Relaxed structures from a DFT study of SiH2CH3 adsorbed on Si-terminated TaSi2(10-12) precovered with 9.2 Cl per nm²

They can include metastable forms and reference structures, such as a clean host or a free molecule. Learned potentials proposed many of the starting structures, and made any amorphous part.

A slab (CCl14H5Si61Ta27), relaxed in rev-vdW-DF2 with the first 45 atoms held:
108
Lattice="14.3049 0 0 -4.6427 10.6756 0 0 0 25" pbc="T T F"
Si 10.787 1.638 6
Si 6.519 2.264 6.038
Si -0.298 5.197 6
Si 9.74 5.822 6.038
Si 2.923 8.755 6
Si -1.344 9.381 6.038
Si 13.721 0.529 6.488
Si 2.636 4.087 6.488
Si 5.857 7.646 6.488
Ta 8.317 0.564 6.88
Si 4.068 1.101 6.86
Ta 11.538 4.123 6.88
Si 7.289 4.66 6.86
Ta 0.454 7.681 6.88
Si 10.509 8.218 6.86
Ta 0.257 3.004 7.31
Ta 3.478 6.563 7.31
Ta 6.698 10.121 7.31
Ta 1.67 0.107 7.74
Ta 4.891 3.665 7.74
Ta 8.112 7.224 7.74
Si 9.069 3.049 7.759
Si -2.015 6.607 7.759
Si 1.205 10.166 7.759
Si 12.182 1.921 8.132
Si 1.098 5.48 8.132
Si 4.319 9.038 8.132
Si 6.761 2.045 8.581
Si 2.493 2.671 8.62
Si 9.981 5.604 8.581
Si 5.714 6.229 8.62
Si -1.103 9.162 8.581
Si 8.935 9.788 8.62
Si 9.695 0.936 9.069
Si -1.389 4.494 9.069
Si 1.831 8.053 9.069
Si 0.042 1.508 9.442
Si 3.263 5.067 9.442
Si 6.483 8.625 9.442
Ta 4.291 0.971 9.461
Ta 7.512 4.53 9.461
Ta 10.733 8.088 9.461
Ta 10.536 3.411 9.891
Ta -0.548 6.97 9.891
Ta 2.672 10.528 9.891
Ta 11.946 0.523 10.33
Si 5.055 3.441 10.3
Ta 0.861 4.065 10.301
Si 8.255 7.031 10.323
Ta 4.087 7.601 10.313
Si -2.79 10.569 10.337
Si 8.118 2.317 10.661
Si 11.352 5.868 10.692
Si 0.309 9.436 10.692
Si 2.724 2.44 11.112
Si 12.853 3.159 11.24
Si 5.915 5.987 11.24
Si 1.708 6.642 11.196
Si 4.925 10.215 11.226
Si 9.122 9.598 11.259
Si 5.689 1.338 11.683
Si 8.913 4.937 11.719
Si -2.213 8.499 11.771
Ta 6.705 8.499 11.948
Ta 0.386 1.432 12.036
Ta 3.502 4.879 11.978
Si -0.825 5.485 12.028
Si 10.148 1.994 12.072
Si 2.45 9.013 12.165
Ta 6.541 3.771 12.406
Ta 9.753 7.36 12.387
Ta 3.376 0.226 12.457
Ta 7.92 0.903 12.827
Ta 0.066 7.977 12.796
Si 12.217 1.46 12.866
Ta 11.173 4.407 12.87
Si 4.41 7.71 12.857
Si 4.164 2.647 13.19
Si 1.187 5.313 13.16
Si 7.384 6.327 13.274
Si -3.666 9.95 13.261
Si 1.832 3.064 13.634
Si -2.262 6.747 13.623
Si 8.716 3.266 13.656
Si 1.047 10.296 13.703
Si 4.6 9.716 14.027
Cl 4.087 6.041 14.21
Cl 6.843 9.816 14.163
Si -0.481 1.75 14.479
Cl 9.572 8.573 14.681
Cl 5.539 3.226 14.821
Cl -1.339 3.843 14.827
Cl 1.074 6.886 14.862
Cl -2.074 10.307 14.85
Cl 9.861 4.446 15.098
Cl 8.336 1.702 15.307
Cl 7.16 6.393 15.379
Cl -2.111 6.986 15.721
Cl 1.987 3.154 15.797
Cl 1.029 10.304 15.808
Cl 4.325 9.075 16.007
Si 13.649 0.928 16.705
H 7.946 10.553 16.706
H 0.654 0.303 17.043
H 12.209 2.739 17.621
H -0.37 3.149 17.807
C 13.202 2.333 17.86
H 13.181 1.948 18.891

A slab (CCl14H5Si61Ta27), relaxed in rev-vdW-DF2 with the first 45 atoms held:
108
Lattice="14.3049 0 0 -4.6427 10.6756 0 0 0 25" pbc="T T F"
Si 10.787 1.638 6
Si 6.519 2.264 6.038
Si -0.298 5.197 6
Si 9.74 5.822 6.038
Si 2.923 8.755 6
Si -1.344 9.381 6.038
Si 13.721 0.529 6.488
Si 2.636 4.087 6.488
Si 5.857 7.646 6.488
Ta 8.317 0.564 6.88
Si 4.068 1.101 6.86
Ta 11.538 4.123 6.88
Si 7.289 4.66 6.86
Ta 0.454 7.681 6.88
Si 10.509 8.218 6.86
Ta 0.257 3.004 7.31
Ta 3.478 6.563 7.31
Ta 6.698 10.121 7.31
Ta 1.67 0.107 7.74
Ta 4.891 3.665 7.74
Ta 8.112 7.224 7.74
Si 9.069 3.049 7.759
Si -2.015 6.607 7.759
Si 1.205 10.166 7.759
Si 12.182 1.921 8.132
Si 1.098 5.48 8.132
Si 4.319 9.038 8.132
Si 6.761 2.045 8.581
Si 2.493 2.671 8.62
Si 9.981 5.604 8.581
Si 5.714 6.229 8.62
Si -1.103 9.162 8.581
Si 8.935 9.788 8.62
Si 9.695 0.936 9.069
Si -1.389 4.494 9.069
Si 1.831 8.053 9.069
Si 0.042 1.508 9.442
Si 3.263 5.067 9.442
Si 6.483 8.625 9.442
Ta 4.291 0.971 9.461
Ta 7.512 4.53 9.461
Ta 10.733 8.088 9.461
Ta 10.536 3.411 9.891
Ta -0.548 6.97 9.891
Ta 2.672 10.528 9.891
Si 5.029 3.44 10.312
Ta 0.854 4.077 10.344
Si 8.243 7.023 10.334
Ta 4.086 7.592 10.284
Si -2.788 10.563 10.318
Ta 11.933 0.535 10.368
Si 8.186 2.305 10.688
Si 11.325 5.867 10.687
Si 0.301 9.43 10.701
Si 9.211 9.572 11.085
Si 2.668 2.425 11.198
Si 5.901 5.966 11.248
Si 1.739 6.692 11.18
Si 4.94 10.217 11.166
Si 12.781 3.066 11.328
Si 5.69 1.32 11.705
Si 8.937 4.87 11.685
Si -2.182 8.443 11.733
Ta 0.289 1.336 11.948
Ta 3.512 4.88 11.977
Si -0.918 5.495 12.001
Si 10.332 1.95 12.097
Ta 6.784 8.576 12.193
Si 2.471 9.082 12.19
Ta 3.35 0.167 12.44
Ta 6.537 3.728 12.4
Ta 9.722 7.359 12.424
Ta 7.973 0.872 12.826
Si 4.4 7.765 12.784
Ta 11.164 4.438 12.882
Si 1.144 5.205 12.95
Ta 0.099 7.921 12.863
Si 12.43 0.335 13.017
Si -3.715 9.878 13.196
Si 4.051 2.629 13.277
Si 7.386 6.156 13.276
Si 8.777 3.22 13.605
Si -2.363 6.813 13.71
Si 0.986 10.335 13.702
Si 4.999 9.84 13.818
H 6.894 8.315 14.014
Cl 4.026 6.217 14.177
H 9.336 7.248 14.222
Si 8.549 8.861 14.178
Si 0.252 2.368 14.276
Si 2.214 3.703 14.411
Cl -1.343 3.897 14.744
Cl 5.6 3.24 14.775
Cl -2.172 10.134 14.799
Cl 11.569 0.982 14.91
Cl 0.82 7.324 15.043
Cl 9.87 4.377 15.097
Cl 8.301 1.641 15.26
Cl 7.072 6.101 15.383
Cl -2.438 6.995 15.819
Cl 4.812 9.139 15.81
Cl 0.98 10.557 15.786
C 8.54 8.989 16.052
Cl 0.335 1.624 16.234
Cl 2.645 4.406 16.319
H 7.512 8.943 16.433
H 8.998 9.936 16.362
H 9.123 8.148 16.455

A slab (CCl14H5Si61Ta27), relaxed in rev-vdW-DF2 with the first 45 atoms held:
108
Lattice="14.3049 0 0 -4.6427 10.6756 0 0 0 25" pbc="T T F"
Si 10.787 1.638 6
Si 6.519 2.264 6.038
Si -0.298 5.197 6
Si 9.74 5.822 6.038
Si 2.923 8.755 6
Si -1.344 9.381 6.038
Si 13.721 0.529 6.488
Si 2.636 4.087 6.488
Si 5.857 7.646 6.488
Ta 8.317 0.564 6.88
Si 4.068 1.101 6.86
Ta 11.538 4.123 6.88
Si 7.289 4.66 6.86
Ta 0.454 7.681 6.88
Si 10.509 8.218 6.86
Ta 0.257 3.004 7.31
Ta 3.478 6.563 7.31
Ta 6.698 10.121 7.31
Ta 1.67 0.107 7.74
Ta 4.891 3.665 7.74
Ta 8.112 7.224 7.74
Si 9.069 3.049 7.759
Si -2.015 6.607 7.759
Si 1.205 10.166 7.759
Si 12.182 1.921 8.132
Si 1.098 5.48 8.132
Si 4.319 9.038 8.132
Si 6.761 2.045 8.581
Si 2.493 2.671 8.62
Si 9.981 5.604 8.581
Si 5.714 6.229 8.62
Si -1.103 9.162 8.581
Si 8.935 9.788 8.62
Si 9.695 0.936 9.069
Si -1.389 4.494 9.069
Si 1.831 8.053 9.069
Si 0.042 1.508 9.442
Si 3.263 5.067 9.442
Si 6.483 8.625 9.442
Ta 4.291 0.971 9.461
Ta 7.512 4.53 9.461
Ta 10.733 8.088 9.461
Ta 10.536 3.411 9.891
Ta -0.548 6.97 9.891
Ta 2.672 10.528 9.891
Ta 11.951 0.527 10.308
Si 5.042 3.435 10.287
Ta 0.848 4.07 10.283
Si 8.216 7.042 10.334
Ta 4.082 7.63 10.318
Si -2.794 10.558 10.319
Si 8.189 2.297 10.688
Si 11.341 5.877 10.691
Si 0.302 9.433 10.693
Si 2.698 2.424 11.092
Si 9.201 9.595 11.129
Si 1.729 6.671 11.228
Si 4.923 10.173 11.151
Si 12.809 3.088 11.308
Si 5.833 6.008 11.302
Si 5.691 1.308 11.7
Si 8.909 4.903 11.665
Si -2.233 8.476 11.733
Ta 0.358 1.422 11.993
Ta 3.463 4.855 11.952
Si -0.879 5.476 12.021
Si 10.418 1.931 12.194
Si 2.49 9.027 12.206
Ta 6.753 8.574 12.253
Ta 3.332 0.203 12.441
Ta 6.514 3.729 12.355
Ta 9.713 7.35 12.402
Ta 11.12 4.438 12.845
Ta 0.02 7.964 12.795
Si 12.251 0.388 12.897
Ta 7.968 0.876 12.889
Si 1.132 5.321 13.136
Si 4.165 2.616 13.16
Si -3.778 9.917 13.246
Si 7.343 6.176 13.264
Si 8.771 3.243 13.463
Si 4.407 8.249 13.487
Si 1.8 3.083 13.585
Si -2.346 6.779 13.667
Si 0.965 10.26 13.685
Si 5.507 10.571 13.886
Cl 4.006 6.028 14.038
H 6.973 8.426 14.109
H 9.356 7.271 14.217
Si -0.675 1.784 14.259
Si 8.63 8.843 14.296
Cl 5.499 3.224 14.773
Cl 12.694 3.671 14.796
Cl -2.203 10.189 14.803
Cl 0.971 6.813 14.859
Cl 9.69 4.269 15.094
Cl 7.919 1.3 15.305
Cl 6.97 6.064 15.352
Cl 3.951 8.57 15.554
Cl 2.092 3.258 15.694
Cl -2.304 6.969 15.779
Cl 0.806 10.165 15.777
Cl 10.807 0.207 15.868
Cl -0.344 1.141 16.183
C 8.771 8.677 16.175
H 8.738 7.616 16.445
H 9.747 9.091 16.464
H 7.975 9.216 16.697

A slab (CCl14H5Si61Ta27), relaxed in rev-vdW-DF2 with the first 45 atoms held:
108
Lattice="14.3049 0 0 -4.6427 10.6756 0 0 0 25" pbc="T T F"
Si 10.787 1.638 6
Si 6.519 2.264 6.038
Si -0.298 5.197 6
Si 9.74 5.822 6.038
Si 2.923 8.755 6
Si -1.344 9.381 6.038
Si 13.721 0.529 6.488
Si 2.636 4.087 6.488
Si 5.857 7.646 6.488
Ta 8.317 0.564 6.88
Si 4.068 1.101 6.86
Ta 11.538 4.123 6.88
Si 7.289 4.66 6.86
Ta 0.454 7.681 6.88
Si 10.509 8.218 6.86
Ta 0.257 3.004 7.31
Ta 3.478 6.563 7.31
Ta 6.698 10.121 7.31
Ta 1.67 0.107 7.74
Ta 4.891 3.665 7.74
Ta 8.112 7.224 7.74
Si 9.069 3.049 7.759
Si -2.015 6.607 7.759
Si 1.205 10.166 7.759
Si 12.182 1.921 8.132
Si 1.098 5.48 8.132
Si 4.319 9.038 8.132
Si 6.761 2.045 8.581
Si 2.493 2.671 8.62
Si 9.981 5.604 8.581
Si 5.714 6.229 8.62
Si -1.103 9.162 8.581
Si 8.935 9.788 8.62
Si 9.695 0.936 9.069
Si -1.389 4.494 9.069
Si 1.831 8.053 9.069
Si 0.042 1.508 9.442
Si 3.263 5.067 9.442
Si 6.483 8.625 9.442
Ta 4.291 0.971 9.461
Ta 7.512 4.53 9.461
Ta 10.733 8.088 9.461
Ta 10.536 3.411 9.891
Ta -0.548 6.97 9.891
Ta 2.672 10.528 9.891
Ta 11.946 0.523 10.33
Si 5.055 3.441 10.299
Ta 0.861 4.065 10.302
Si 8.255 7.031 10.323
Ta 4.087 7.601 10.313
Si -2.79 10.569 10.337
Si 8.118 2.317 10.661
Si 11.352 5.868 10.692
Si 0.309 9.435 10.692
Si 2.724 2.44 11.112
Si 12.853 3.159 11.24
Si 5.915 5.987 11.24
Si 1.708 6.642 11.197
Si 4.924 10.215 11.226
Si 9.122 9.598 11.259
Si 5.689 1.338 11.683
Si 8.913 4.937 11.719
Si -2.213 8.5 11.771
Ta 6.704 8.499 11.948
Ta 0.386 1.431 12.036
Ta 3.502 4.879 11.978
Si -0.825 5.485 12.028
Si 10.148 1.994 12.072
Si 2.45 9.013 12.165
Ta 6.541 3.77 12.406
Ta 9.753 7.36 12.387
Ta 3.375 0.226 12.458
Ta 7.92 0.903 12.827
Ta 0.066 7.977 12.796
Si 12.216 1.459 12.865
Ta 11.173 4.407 12.87
Si 4.41 7.709 12.857
Si 4.164 2.646 13.19
Si 1.187 5.312 13.159
Si 7.384 6.327 13.274
Si -3.667 9.95 13.261
Si 1.831 3.062 13.633
Si -2.262 6.747 13.623
Si 8.716 3.266 13.656
Si 1.046 10.296 13.703
Si 4.599 9.715 14.026
Cl 4.087 6.04 14.211
Cl 6.842 9.815 14.164
Si -0.484 1.748 14.479
Cl 9.571 8.573 14.681
Cl 5.539 3.225 14.821
Cl -1.339 3.843 14.825
Cl 1.072 6.884 14.861
Cl -2.074 10.305 14.85
Cl 9.86 4.447 15.098
Cl 8.337 1.701 15.307
Cl 7.16 6.393 15.379
Cl -2.113 6.985 15.721
Cl 1.985 3.152 15.796
Cl 1.028 10.304 15.808
Cl 4.323 9.074 16.006
Si 13.649 0.929 16.706
H 7.955 10.544 16.714
H 0.661 0.319 17.043
H 12.194 2.731 17.614
H -0.388 3.156 17.805
C 13.19 2.335 17.856
H 13.166 1.95 18.888

A slab (Cl14Si60Ta27), relaxed in rev-vdW-DF2 with the first 45 atoms held:
101
Lattice="14.3049 0 0 -4.6427 10.6756 0 0 0 25" pbc="T T F"
Si 10.787 1.638 6
Si 6.519 2.264 6.038
Si -0.298 5.197 6
Si 9.74 5.822 6.038
Si 2.923 8.755 6
Si -1.344 9.381 6.038
Si 13.721 0.529 6.488
Si 2.636 4.087 6.488
Si 5.857 7.646 6.488
Ta 8.317 0.564 6.88
Si 4.068 1.101 6.86
Ta 11.538 4.123 6.88
Si 7.289 4.66 6.86
Ta 0.454 7.681 6.88
Si 10.509 8.218 6.86
Ta 0.257 3.004 7.31
Ta 3.478 6.563 7.31
Ta 6.698 10.121 7.31
Ta 1.67 0.107 7.74
Ta 4.891 3.665 7.74
Ta 8.112 7.224 7.74
Si 9.069 3.049 7.759
Si -2.015 6.607 7.759
Si 1.205 10.166 7.759
Si 12.182 1.921 8.132
Si 1.098 5.48 8.132
Si 4.319 9.038 8.132
Si 6.761 2.045 8.581
Si 2.493 2.671 8.62
Si 9.981 5.604 8.581
Si 5.714 6.229 8.62
Si -1.103 9.162 8.581
Si 8.935 9.788 8.62
Si 9.695 0.936 9.069
Si -1.389 4.494 9.069
Si 1.831 8.053 9.069
Si 0.042 1.508 9.442
Si 3.263 5.067 9.442
Si 6.483 8.625 9.442
Ta 4.291 0.971 9.461
Ta 7.512 4.53 9.461
Ta 10.733 8.088 9.461
Ta 10.536 3.411 9.891
Ta -0.548 6.97 9.891
Ta 2.672 10.528 9.891
Ta 11.944 0.534 10.334
Si 5.054 3.438 10.3
Ta 0.859 4.059 10.296
Si 8.254 7.034 10.322
Ta 4.086 7.599 10.311
Si -2.798 10.569 10.335
Si 8.129 2.319 10.664
Si 11.347 5.866 10.697
Si 0.305 9.435 10.692
Si 2.723 2.443 11.108
Si 12.853 3.163 11.22
Si 5.912 5.987 11.244
Si 1.709 6.647 11.192
Si 4.931 10.216 11.224
Si 9.117 9.606 11.26
Si 5.686 1.338 11.689
Si 8.922 4.935 11.728
Si -2.224 8.507 11.776
Ta 0.374 1.428 11.997
Ta 3.492 4.877 11.986
Si -0.829 5.493 12.03
Ta 6.705 8.501 11.953
Si 10.186 1.965 12.07
Si 2.453 9.016 12.172
Ta 6.542 3.769 12.401
Ta 9.749 7.364 12.386
Ta 3.36 0.234 12.46
Ta 7.925 0.906 12.826
Ta 0.062 7.979 12.793
Si 12.282 1.561 12.917
Ta 11.194 4.4 12.896
Si 4.41 7.708 12.854
Si 4.16 2.653 13.192
Si 1.192 5.331 13.155
Si 7.388 6.322 13.274
Si -3.691 9.974 13.28
Si 8.727 3.261 13.645
Si -2.268 6.757 13.621
Si 1.798 3.018 13.651
Si 1.04 10.294 13.702
Si 4.628 9.723 14.015
Cl 4.091 6.041 14.209
Cl 6.856 9.831 14.169
Si -0.452 1.546 14.66
Cl 9.572 8.571 14.677
Cl 5.54 3.227 14.817
Cl -1.362 3.909 14.774
Cl 1.083 6.863 14.852
Cl -2.089 10.344 14.857
Cl 9.845 4.424 15.104
Cl 8.315 1.683 15.299
Cl 7.159 6.384 15.375
Cl -2.084 7.062 15.698
Cl 1.996 3.217 15.778
Cl 1.022 10.303 15.803
Cl 4.318 9.063 15.979
